Simulation summary

Task: estimate the rVV10 result for BaSe₂O₅ (space group No. 15).
Answer: volume per atom 16.6 Å³/atom

Q: What does r2SCAN give for SnGe2N4 (space group Fd-3m)?
A: The hole effective mass mh* harmonically averaged over directions is 0.889 m_e, the Hill shear modulus is 133.8 GPa, the isotropic Young's modulus in the Voigt–Reuss–Hill (VRH) scheme is 334.1 GPa, the C11 is 319.3 GPa, the C12 is 171.8 GPa and the C44 is 199.4 GPa.

Q: What does PBEsol give for cesium mercury thallium selenide (CsHg₂TlSe₄) (space group No. 23)?
A: The bulk modulus B is 15 GPa.

Q: What does PBEsol give for a (101̄0)-oriented surface of Cd₆SSe₅ (space group No. 157) (19.2 Å slab)?
A: The ionization potential is 5.74 eV.

Q: What does GW (G₀W₀@r2SCAN) give for beryllium silver tin selenide (BeAg₂SnSe₄) (space group No. 82)?
A: The calculated widest band gap in the vicinity of the Fermi level is 1.204 eV and the calculated energy gap between occupied and unoccupied states is 1.204 eV.

Task: estimate the PET-MAD-S 1.6 (machine-learned potential) result for a neutral Au vacancy defect in intermetallic LaPdAuAg (space group No. 160) (32-atom host supercell, chemical potentials taken from the elemental phases).
Answer: energy of formation 1.27 eV

Task: estimate the PET-OMAD-S (machine-learned potential) result for intermetallic SrPd₂Al (space group No. 194).
Answer: minimum optical phonon frequency ω_min at the Γ point (imaginary modes negative) 44.14 cm⁻¹

Task: estimate the r2SCAN+rVV10 result for neutral interstitial Sn in barium magnesium tin germanide (Ba₂Mg₄Sn₃Ge) (space group No. 115) (30 atoms per supercell).
Answer: DOS near EF (about ±0.4 eV) 0.224 states/eV per atom

Task: estimate the r2SCAN result for neutral interstitial Fr in francium zinc selenide (Fr₂ZnSe₂) (space group No. 72) (30-atom host supercell, chemical potentials taken from the elemental phases).
Answer: energy of formation 1.96 eV

Task: estimate the r2SCAN result for N substituting for C (site 2 of 7) in TiHf5NbC7 (space group Cm) (1 in 21).
Answer: DOS near EF (about ±0.4 eV) 0.186 states/eV per atom

Q: What does vdW-DF3-opt2 give for an In dopant on a Sn site (site 1 of 4) in tin silicide (Sn₂Si₃) (space group No. 8) (site fraction 1/12)?
A: The DOS near EF (about ±0.4 eV) is 0.100 states/eV per atom.

Q: What does HSE06 give for Ba2CaMg3 (space group P4/mmm)?
A: The DOS near EF (about ±0.4 eV) is 0.788 states/eV per atom.

Q: What does LDA give for Na4CdHgSn2Se8 (space group P-42m) (remark: doubtful: it includes the strain energy of another functional's geometry)?
A: The E_f is -0.64 eV per atom.

Q: What does PBEsol give for neutral Cu on the Se site in Cs₄KCuO₂Se (space group No. 123) (36-atom host supercell, chemical potentials taken from the elemental phases)?
A: The energy of formation is 4.71 eV.

Q: What does HSE12s give for a (010)-oriented film of intermetallic Ba₃In₂Bi₄ (ca. 7 Å thick, in the ordered crystal's own setting, outermost In sites occupied by Al)?
A: The calculated minimum direct energy gap is 0.562 eV.

Q: What does HSE06 give for a neutral Ga-on-In antisite (site 3 of 3) in In3Ga5Sb8 (space group Pmm2) (32-atom cell)?
A: The calculated widest band gap in the vicinity of the Fermi level is 0.337 eV and the calculated energy gap between occupied and unoccupied states is 0.337 eV.

Q: What does r2SCAN give for a (100) film of BaMnFeP2 (about 8 Å thick) (remark: doubtful)?
A: The DOS near EF (about ±0.2 eV) is 0.367 states/eV per atom, the electron spin polarization in an energy window around EF is 21.16 % and the largest local spin magnetic moment μ_spin is 3.681 μB.

Task: estimate the r2SCAN result for a neutral N vacancy in rock-salt ZrN (space group Fm-3m) (32-atom cell).
Answer: DOS near EF (about ±0.4 eV) 0.348 states/eV per atom

Q: What does r2SCAN give for a neutral N vacancy defect (next to 3 Sc and 3 Y) in yttrium scandium indium nitride (Y₂Sc₅InN₈) (space group No. 12) (32-atom host supercell, chemical potentials taken from the elemental phases)?
A: The energy of formation is 4.11 eV.

Task: estimate the r2SCAN+rVV10 result for a (100)-oriented surface of NiSi₂P₃ (space group No. 44) (3.5 Å slab) (remark: doubtful).
Answer: DOS near EF (about ±0.2 eV) 0.421 states/eV per atom

Task: estimate the r2SCAN result for In₇SnAs₅Sb (space group No. 1) (near pair).
Answer: a-axis length 8.883 Å, unit-cell parameter b 10.03 Å, c-axis lattice parameter 11.55 Å and shortest Sn–Sn distance 3.503 Å

Q: What does PET-OMAD-S (machine-learned potential) give for MgCu2In (space group P63/mmc)?
A: The C44 is 31.75 GPa, the νH is 0.304, the isotropic aggregate VP is 4.383 km s⁻¹, the speed of sound (shear waves, polycrystal) is 2.324 km s⁻¹ and the θD^el is 305.2 K.

Task: estimate the HSEsol result for a (001) film of Sc6Ag5Sn (about 7 Å thick ({110} on the underlying cubic axes), with Cd for the outermost Ag).
Answer: work function 4.12 eV

Q: What does PBEsol give for a (001)-oriented surface of intermetallic Au₃Ag₂In (space group No. 10) (6.4 Å slab) (remark: doubtful: the k-mesh, or the interpolation on it, may be too coarse)?
A: The DOS near EF (about ±0.2 eV) is 0.373 states/eV per atom.